Computed values

According to LAK on r2SCAN geometries, a Zn atom (neighbours O at 1.91, 1.94, 2.07 and 2.11 Å; nearest metal Zn at 2.84 Å; 5.12 Å from the defect) at an O vacancy holding two H (charge +1; as H2; the missing O was bonded to 1 In, 1 Ga and 1 Zn; nearest metals In at 2.1 Å, Zn at 2.4 Å, Zn at 2.9 Å, Ga at 3.0 Å and Ga at 3.2 Å) in amorphous InGaZnO4 cooled from the melt at 3 K/ps (remark: not checked against measurements; a learned potential made the glass; it may ionize in a larger cell; the isotropic part lacks core polarization; this form is never the stable one in HSE06) has an isotropic part of the ⁶⁷Zn hyperfine interaction of 39.3 MHz, a principal value of A(⁶⁷Zn) with the smallest magnitude of 38.6 MHz, a zinc-67 principal hyperfine parameter A of intermediate magnitude of 38.6 MHz and a largest-magnitude ⁶⁷Zn A-tensor principal component of 40.7 MHz. At the LAK on r2SCAN geometries level, a Zn atom (neighbours O at 1.89, 1.91, 1.99 and 2.05 Å; nearest metal Zn at 2.85 Å; 6.27 Å from the defect) at an O vacancy holding one H (charge 0; as H on metal; the missing O was bonded to 1 Ga and 3 Zn; nearest metals Ga at 1.7 Å, Zn at 2.2 Å, Zn at 2.3 Å, Zn at 2.7 Å and Zn at 3.3 Å) in amorphous ternary oxide containing gallium and zinc in a mole ratio of 1 to 5 (remark: not checked against measurements; a learned potential made the glass; it may ionize in a larger cell; the isotropic part lacks core polarization; this form is never the stable one in HSE06) shows an isotropic part of the ⁶⁷Zn hyperfine interaction of 13.3 MHz, a principal value of A(⁶⁷Zn) with the smallest magnitude of 12.3 MHz, a zinc-67 principal hyperfine parameter A of intermediate magnitude of 12.7 MHz and a largest-magnitude ⁶⁷Zn A-tensor principal component of 14.9 MHz. According to HSE06 on r2SCAN geometries, a Zn atom (neighbours O at 1.94, 2.04, 2.06 and 2.16 Å; nearest metal Ga at 3.02 Å; 4.23 Å from the defect) at an O vacancy (charge +1; the missing O was bonded to 1 Ga and 2 Zn; nearest metals Ga at 1.6 Å, Zn at 1.7 Å, Zn at 2.6 Å, Ga at 3.0 Å and Zn at 3.7 Å) in amorphous In-Ga-Zn-O (In:Ga:Zn = 1:3:6) (remark: not checked against measurements; a learned potential made the glass; the isotropic part lacks core polarization; this form is never the stable one in HSE06) has an isotropic part of the ⁶⁷Zn hyperfine interaction of 3.2 MHz, a principal value of A(⁶⁷Zn) with the smallest magnitude of 2.8 MHz, a zinc-67 principal hyperfine parameter A of intermediate magnitude of 3.1 MHz and a largest-magnitude ⁶⁷Zn A-tensor principal component of 3.6 MHz. At the r2SCAN level, a Zn atom (neighbours O at 1.93, 1.95 and 1.96 Å; H at 1.68 Å; nearest metal Zn at 2.89 Å; 1.68 Å from the defect) at interstitial H (charge 0; as H on metal; nearest metals Zn at 1.7 Å, Zn at 1.9 Å, Ga at 2.9 Å, Zn at 3.6 Å and Ga at 3.7 Å) in amorphous Ga-Zn oxide (Ga:Zn = 1:2) (remark: a learned potential made the glass; the structure isn't a minimum in HSE06; the isotropic part lacks core polarization; this form is never the stable one in HSE06) shows an isotropic part of the ⁶⁷Zn hyperfine interaction of -53.1 MHz, a principal value of A(⁶⁷Zn) with the smallest magnitude of -36.7 MHz, a zinc-67 principal hyperfine parameter A of intermediate magnitude of -48.7 MHz and a largest-magnitude ⁶⁷Zn A-tensor principal component of -74.0 MHz. According to HSE06 on r2SCAN geometries, a Zn atom (neighbours O at 1.94, 1.97, 2.01 and 2.05 Å; nearest metal In at 2.96 Å; 4.77 Å from the defect) at an O vacancy (charge +1; the missing O was bonded to 1 In, 1 Ga and 1 Zn; nearest metals Ga at 2.0 Å, Zn at 2.0 Å, In at 2.9 Å, Ga at 3.1 Å and Ga at 3.2 Å) in amorphous In-Ga-Zn-O (In:Ga:Zn = 1:2:1) (remark: not checked against measurements; a learned potential made the glass; the isotropic part lacks core polarization; this form is never the stable one in HSE06) has an isotropic part of the ⁶⁷Zn hyperfine interaction of 10.9 MHz, a principal value of A(⁶⁷Zn) with the smallest magnitude of 10.3 MHz, a zinc-67 principal hyperfine parameter A of intermediate magnitude of 10.6 MHz and a largest-magnitude ⁶⁷Zn A-tensor principal component of 12.0 MHz. At the LAK on r2SCAN geometries level, a Zn atom (neighbours O at 1.94, 1.97, 2.00, 2.23 and 2.45 Å; nearest metal Zn at 2.82 Å; 5.32 Å from the defect) at an O vacancy holding one H (charge 0; as H on metal; the missing O was bonded to 1 In, 1 Ga and 2 Zn; nearest metals Ga at 1.8 Å, Zn at 2.3 Å, In at 2.5 Å, Zn at 2.5 Å and Ga at 3.4 Å) in amorphous In-Ga-Zn-O (In:Ga:Zn = 1:1:2) (remark: not checked against measurements; a learned potential made the glass; the isotropic part lacks core polarization; this form is never the stable one in HSE06) shows an isotropic part of the ⁶⁷Zn hyperfine interaction of 7.3 MHz, a principal value of A(⁶⁷Zn) with the smallest magnitude of 6.2 MHz, a zinc-67 principal hyperfine parameter A of intermediate magnitude of 6.8 MHz and a largest-magnitude ⁶⁷Zn A-tensor principal component of 8.9 MHz. According to HSE06 on r2SCAN geometries, a Zn atom (neighbours O at 1.88, 1.92 and 2.03 Å; nearest metal Ga at 2.85 Å; 2.11 Å from the defect) at an O vacancy (charge +1; the missing O was bonded to 2 In and 2 Zn; nearest metals In at 2.0 Å, Zn at 2.1 Å, Zn at 2.3 Å, In at 2.8 Å and Zn at 3.2 Å) in amorphous In-Ga-Zn-O (In:Ga:Zn = 1:3:2) (remark: not checked against measurements; a learned potential made the glass; the isotropic part lacks core polarization; this form is never the stable one in HSE06) has an isotropic part of the ⁶⁷Zn hyperfine interaction of 50.2 MHz, a principal value of A(⁶⁷Zn) with the smallest magnitude of 45.4 MHz, a zinc-67 principal hyperfine parameter A of intermediate magnitude of 47.7 MHz and a largest-magnitude ⁶⁷Zn A-tensor principal component of 57.4 MHz. At the LAK on r2SCAN geometries level, a Zn atom (neighbours O at 1.86, 1.95 and 1.98 Å; H at 1.75 Å; nearest metal Zn at 2.60 Å; 1.75 Å from the defect) at an O vacancy holding one H (charge 0; as H on metal; the missing O was bonded to 2 In and 2 Zn; nearest metals Zn at 1.9 Å, Zn at 2.1 Å, In at 2.1 Å, In at 2.3 Å and In at 3.7 Å) in amorphous In-Ga-Zn oxide (In:Ga:Zn = 5:1:6) (remark: not checked against measurements; a learned potential made the glass; the isotropic part lacks core polarization; this form is never the stable one in HSE06) shows an isotropic part of the ⁶⁷Zn hyperfine interaction of 4.6 MHz, a principal value of A(⁶⁷Zn) with the smallest magnitude of 0.6 MHz, a zinc-67 principal hyperfine parameter A of intermediate magnitude of -3.3 MHz and a largest-magnitude ⁶⁷Zn A-tensor principal component of 16.3 MHz. According to HSE06 on r2SCAN geometries, a Zn atom (neighbours O at 1.83, 1.85 and 1.97 Å; nearest metal Zn at 2.66 Å; 2.31 Å from the defect) at an O vacancy (charge +1; the missing O was bonded to 1 In and 3 Zn; nearest metals In at 2.2 Å, Zn at 2.2 Å, Zn at 2.3 Å, Zn at 2.5 Å and Zn at 3.7 Å) in amorphous In-Ga-Zn-O (In:Ga:Zn = 2:1:2) (remark: not checked against measurements; a learned potential made the glass; it may ionize in a larger cell; the isotropic part lacks core polarization; this form is never the stable one in HSE06) has an isotropic part of the ⁶⁷Zn hyperfine interaction of 3.5 MHz, a principal value of A(⁶⁷Zn) with the smallest magnitude of 1.8 MHz, a zinc-67 principal hyperfine parameter A of intermediate magnitude of 3.2 MHz and a largest-magnitude ⁶⁷Zn A-tensor principal component of 5.6 MHz. According to HSE06 on r2SCAN geometries, a Zn atom (neighbours O at 1.92, 1.94, 1.98 and 2.08 Å; nearest metal Ga at 2.90 Å; 6.51 Å from the defect) at an O vacancy holding one H (charge 0; as H on metal; the missing O was bonded to 2 Ga and 1 Zn; nearest metals Zn at 1.6 Å, Ga at 1.9 Å, Ga at 2.2 Å, Zn at 3.3 Å and Zn at 3.6 Å) in amorphous ternary oxide containing gallium and zinc in a mole ratio of 2 to 1 (remark: not checked against measurements; a learned potential made the glass; the isotropic part lacks core polarization; this form is never the stable one in HSE06) has an isotropic part of the ⁶⁷Zn hyperfine interaction of 8.7 MHz, a principal value of A(⁶⁷Zn) with the smallest magnitude of 8.0 MHz, a zinc-67 principal hyperfine parameter A of intermediate magnitude of 8.2 MHz and a largest-magnitude ⁶⁷Zn A-tensor principal component of 9.9 MHz. According to LAK on r2SCAN geometries, a Zn atom (neighbours O at 1.93, 1.95, 1.95 and 2.29 Å; H at 1.75 Å; nearest metal Ga at 2.88 Å; 1.75 Å from the defect) at interstitial H (charge 0; as H on metal; nearest metals Zn at 1.8 Å, Ga at 2.2 Å, In at 2.5 Å, Ga at 3.2 Å and Ga at 3.4 Å) in amorphous In-Ga-Zn-O (In:Ga:Zn = 2:3:1) (remark: a learned potential made the glass; the structure isn't a minimum in HSE06; the isotropic part lacks core polarization; this form is never the stable one in HSE06) has an isotropic part of the ⁶⁷Zn hyperfine interaction of -38.5 MHz, a principal value of A(⁶⁷Zn) with the smallest magnitude of -25.5 MHz, a zinc-67 principal hyperfine parameter A of intermediate magnitude of -41.4 MHz and a largest-magnitude ⁶⁷Zn A-tensor principal component of -48.6 MHz. At the LAK on r2SCAN geometries level, a Zn atom (neighbours O at 1.87, 1.91 and 2.06 Å; nearest metal Ga at 2.66 Å; 1.68 Å from the defect) at an O vacancy holding one H (charge 0; as H on metal; the missing O was bonded to 1 Ga and 3 Zn; nearest metals Zn at 1.7 Å, Ga at 1.8 Å, Zn at 2.0 Å, In at 3.2 Å and Ga at 3.5 Å) in amorphous In-Ga-Zn-O (In:Ga:Zn = 3:2:1) (remark: not checked against measurements; a learned potential made the glass; the isotropic part lacks core polarization; this form is never the stable one in HSE06) shows an isotropic part of the ⁶⁷Zn hyperfine interaction of 142 MHz, a principal value of A(⁶⁷Zn) with the smallest magnitude of 128 MHz, a zinc-67 principal hyperfine parameter A of intermediate magnitude of 134 MHz and a largest-magnitude ⁶⁷Zn A-tensor principal component of 163 MHz. According to r2SCAN, a Zn atom (neighbours O at 1.95, 1.97, 2.06 and 2.10 Å; nearest metal In at 2.94 Å; 4.24 Å from the defect) at interstitial H (charge 0; as H on metal; nearest metals Zn at 1.8 Å, In at 2.3 Å, In at 2.8 Å, Zn at 3.0 Å and Ga at 3.1 Å) in amorphous In-Ga-Zn oxide (In:Ga:Zn = 3:1:2) (remark: a learned potential made the glass; the structure isn't a minimum in HSE06; the isotropic part lacks core polarization; this form is never the stable one in HSE06) has an isotropic part of the ⁶⁷Zn hyperfine interaction of 8.2 MHz, a principal value of A(⁶⁷Zn) with the smallest magnitude of 7.2 MHz, a zinc-67 principal hyperfine parameter A of intermediate magnitude of 7.6 MHz and a largest-magnitude ⁶⁷Zn A-tensor principal component of 9.9 MHz. At the LAK on r2SCAN geometries level, a Zn atom (neighbours O at 1.98, 2.02, 2.03 and 2.26 Å; H at 1.71 Å; nearest metal Zn at 3.05 Å; 1.71 Å from the defect) at an O vacancy holding two H (charge +1; as two H on metals; the missing O was bonded to 1 In and 3 Zn; nearest metals Zn at 1.7 Å, In at 1.9 Å, Zn at 2.2 Å, Zn at 2.7 Å and In at 3.2 Å) in amorphous ternary oxide containing indium and zinc in a mole ratio of 1 to 2 (remark: a learned potential made the glass; the isotropic part lacks core polarization; this form is never the stable one in HSE06) shows an isotropic part of the ⁶⁷Zn hyperfine interaction of -11.7 MHz, a principal value of A(⁶⁷Zn) with the smallest magnitude of -0.8 MHz, a zinc-67 principal hyperfine parameter A of intermediate magnitude of -14.4 MHz and a largest-magnitude ⁶⁷Zn A-tensor principal component of -20.0 MHz. According to r2SCAN, a Zn atom (neighbours O at 1.91, 1.98, 1.99 and 2.32 Å; nearest metal Ga at 2.91 Å; 4.74 Å from the defect) at an O vacancy holding one H (charge 0; as H on metal; the missing O was bonded to 2 In, 1 Ga and 1 Zn; nearest metals In at 2.0 Å, In at 2.0 Å, In at 2.6 Å, In at 3.3 Å and Ga at 3.5 Å) in amorphous In-Ga-Zn oxide (In:Ga:Zn = 5:1:3) (remark: not checked against measurements; a learned potential made the glass; the structure isn't a minimum in HSE06; it may ionize in a larger cell; the isotropic part lacks core polarization; this form is never the stable one in HSE06) has an isotropic part of the ⁶⁷Zn hyperfine interaction of 40.6 MHz, a principal value of A(⁶⁷Zn) with the smallest magnitude of 40.0 MHz, a zinc-67 principal hyperfine parameter A of intermediate magnitude of 40.0 MHz and a largest-magnitude ⁶⁷Zn A-tensor principal component of 41.7 MHz. According to HSE06 on r2SCAN geometries, a Zn atom (neighbours O at 1.91, 1.99 and 2.06 Å; nearest metal Zn at 2.87 Å; 1.91 Å from the defect) at an O vacancy (charge +1; the missing O was bonded to 4 Zn; nearest metals Zn at 1.9 Å, Zn at 1.9 Å, Zn at 2.1 Å, Zn at 2.8 Å and Ga at 3.3 Å) in amorphous ternary oxide containing gallium and zinc in a mole ratio of 1 to 1 (remark: not checked against measurements; a learned potential made the glass; the isotropic part lacks core polarization; this form is never the stable one in HSE06) has an isotropic part of the ⁶⁷Zn hyperfine interaction of 199 MHz, a principal value of A(⁶⁷Zn) with the smallest magnitude of 190 MHz, a zinc-67 principal hyperfine parameter A of intermediate magnitude of 195 MHz and a largest-magnitude ⁶⁷Zn A-tensor principal component of 212 MHz. At the HSE06 on r2SCAN geometries level, a Zn atom (neighbours O at 1.92, 1.99 and 1.99 Å; H at 1.78 Å; nearest metal Zn at 2.83 Å; 1.78 Å from the defect) at interstitial H (charge 0; as H on metal; nearest metals Zn at 1.6 Å, Zn at 1.8 Å, In at 2.7 Å, Zn at 2.9 Å and Zn at 2.9 Å) in amorphous In-Zn oxide (In:Zn = 1:5) (remark: a learned potential made the glass; the structure isn't a minimum in HSE06; the isotropic part lacks core polarization; this form is never the stable one in HSE06) shows an isotropic part of the ⁶⁷Zn hyperfine interaction of -25.6 MHz, a principal value of A(⁶⁷Zn) with the smallest magnitude of -12.6 MHz, a zinc-67 principal hyperfine parameter A of intermediate magnitude of -30.9 MHz and a largest-magnitude ⁶⁷Zn A-tensor principal component of -33.4 MHz. At the LAK on r2SCAN geometries level, a Zn atom (neighbours O at 1.94, 1.95, 2.03 and 2.04 Å; H at 1.85 Å; nearest metal In at 2.85 Å; 1.85 Å from the defect) at interstitial H (charge 0; as H on metal; nearest metals Zn at 1.8 Å, Zn at 2.0 Å, In at 2.3 Å, In at 3.0 Å and Zn at 3.1 Å) in amorphous ternary oxide containing indium and zinc in a mole ratio of 1 to 3 (remark: a learned potential made the glass; the structure isn't a minimum in HSE06; the isotropic part lacks core polarization; this form is never the stable one in HSE06) shows an isotropic part of the ⁶⁷Zn hyperfine interaction of -42.8 MHz, a principal value of A(⁶⁷Zn) with the smallest magnitude of -35.1 MHz, a zinc-67 principal hyperfine parameter A of intermediate magnitude of -39.2 MHz and a largest-magnitude ⁶⁷Zn A-tensor principal component of -54.1 MHz.